Computed values

TiPt2Al (space group P4/mmm) (-2% biaxial strain in the (001) plane) was studied in r²SCAN (remark: doubtful), where its strain energy E_s equals 7.177 meV per atom.